Computed values

Cs2CdHgSb2 [P-6m2]; PBEsol; lowest optical phonon frequency at Γ (imaginary shown as negative): 27.91 cm⁻¹